Tl2TiF6 (space group Fm-3m) / r2SCAN+rVV10 / shear modulus: 7 GPa / Young's modulus: 19 GPa
rhombohedral NaFeO3 (space group R-3, #148) / DFT-PBE / calculated band gap: 0.85 eV
orthorhombic KPaOF4 (space group Cmmm, #65) / the learned potential PET-MAD, at its own relaxed structure and not DFT's / volume in a learned potential, at its own relaxed structure: 22.24 Å³ per atom / formation energy in a learned potential, at its own relaxed structures: -3.780 eV per atom / energy above rivals in a learned potential, at its own relaxed structures: 75 meV per atom
hexagonal Sm5Ge3C (space group P63/mcm, #193) / DFT-PBEsol / energy to lift an f electron into the empty bands, in the Hubbard-I limit: 5.0 eV